DFT results

compound & symmetry & system & theory & remark & p-projected spin magnetization within the atom's PAW sphere [electrons] \\
\hline
baddeleyite-type hafnium oxide & - & C$_{\mathrm{i}}$, charge +3, spin 1/2, about C1 symmetry, nucleus: O with 1 C at 1.39 Å and 3 Hf at 2.24 to 2.30 Å, 1.39 Å from the atom with the most spin & HSE & this charge is never the stable one & 0.050 \\
ordered Hf$_{0.5}$Zr$_{0.5}$O$_2$ & Pc & N$_{\mathrm{i}}$, polar orthorhombic phase, Hf and Zr in alternate (001) planes, charge +2, spin 1/2, about C1 symmetry, nucleus: N with 2 O at 1.31 to 1.37 Å, 1 Zr at 2.16 Å and 1 Hf at 2.37 Å, part of the defect and with the most spin & HSE & - & 0.428 \\
α-quartz SiO2 & P3221 & Zr on Si's site, charge -1, spin 1/2, about C2 symmetry, nucleus: O with 2 Si at 1.61 to 1.62 Å, 3.52 Å from the atom with the most spin, mean of 2 alike & HSE & a lower, rearranged state exists & 0.002 \\
monoclinic gallium oxide & - & N$_{\mathrm{O}}$, charge +2, spin 1/2, on the O site with 3 Ga at a mean 1.91 Å, about C1 symmetry, nucleus: O with 3 Ga at 1.82 to 1.94 Å, 2.84 Å from the atom with the most spin & HSE & - & 0.015 \\